According to DFT (r2SCAN), a (0001) slab of strontium nickel boride (SrNi3B) in P6/mmm (remark: on (0001), S next to Ni and Sr, H to Ni) has a dissociative chemisorption energy of H2S with fragments on neighbouring sites at the r²SCAN level of -2.46 eV.

According to DFT (r2SCAN), a (30-31) slab of TmNi3Ga2 intermetallic in P6/mmm (remark: on (30−31), next to Ni and Tm) has a dissociative chemisorption energy of H2S with fragments on neighbouring sites at the r²SCAN level of -2.44 eV.

At the DFT (r2SCAN) level, a (0001) slab of barium thorium palladium phosphide (BaThPd2P2) in P-3m1 (remark: on (0001), S next to Ba, H to P) shows a dissociative chemisorption energy of H2S with fragments on neighbouring sites at the r²SCAN level of -1.93 eV.

At the DFT (r2SCAN) level, a (112) slab of chromium nickel boride (CrNi2B4) in Immm (remark: on (112), S next to B and Cr, H to B) shows a dissociative chemisorption energy of H2S with fragments on neighbouring sites at the r²SCAN level of -1.20 eV.

According to DFT (r2SCAN), a (20-1) slab of palladium gold boride (Pd4AuB) in C2/c (remark: on (20−1), S next to Pd, H to Au and Pd) has a dissociative chemisorption energy of H2S with fragments on neighbouring sites at the r²SCAN level of -1.08 eV.

According to DFT (r2SCAN), a (10-10) slab of NdNi3Ga2 intermetallic in P-62m (remark: on (10−10), S next to Ga and Nd, H to Ni) has a dissociative chemisorption energy of H2S with fragments on neighbouring sites at the r²SCAN level of -1.94 eV.

According to DFT (r2SCAN), beta1-NiZn(101) in P4/mmm (remark: on (101), next to Ni) has a dissociative chemisorption energy of H2S with fragments on neighbouring sites at the r²SCAN level of -1.53 eV.

At the DFT (r2SCAN) level, the (012) surface of NiPt3Si4 in P21/m (remark: on (012), next to Si) shows a dissociative chemisorption energy of H2S with fragments on neighbouring sites at the r²SCAN level of -2.14 eV.

According to DFT (r2SCAN), a (112) slab of La2PdGa7 intermetallic in P4mm (remark: on the PdGa side of (112), S next to La and Pd, H to Ga, La and Pd) has a dissociative chemisorption energy of H2S with fragments on neighbouring sites at the r²SCAN level of -1.57 eV.

At the DFT (r2SCAN) level, the (001) surface of La5Pd2Sb in I4/mcm (remark: on the Sb side of (001), S next to La, H to La and Pd) shows a dissociative chemisorption energy of H2S with fragments on neighbouring sites at the r²SCAN level of -2.38 eV.

At the DFT (r2SCAN) level, L10 NiPt(101) (remark: on (101), S next to Ni, H to Ni and Pt) shows a dissociative chemisorption energy of H2S with fragments on neighbouring sites at the r²SCAN level of -1.60 eV.

According to DFT (r2SCAN), a (010) slab of NdNiAl4 intermetallic in Cmcm (remark: on (010), S next to Nd, H to Al and Nd) has a dissociative chemisorption energy of H2S with fragments on neighbouring sites at the r²SCAN level of -1.71 eV.

According to DFT (r2SCAN), a (110) slab of LaNi3Rh2 intermetallic in Cmmm (remark: on the LaRh side of (110), next to La and Rh) has a dissociative chemisorption energy of H2S with fragments on neighbouring sites at the r²SCAN level of -2.90 eV.

At the DFT (r2SCAN) level, the (011) surface of La3Pt4In4 in Immm (remark: on (011), S next to La, H to Pt) shows a dissociative chemisorption energy of H2S with fragments on neighbouring sites at the r²SCAN level of -2.05 eV.

According to DFT (r2SCAN), a (101) slab of Ba3Pd2Zn intermetallic in Pnma (remark: on (101), S next to Ba and Pd, H to Pd) has a dissociative chemisorption energy of H2S with fragments on neighbouring sites at the r²SCAN level of -2.79 eV.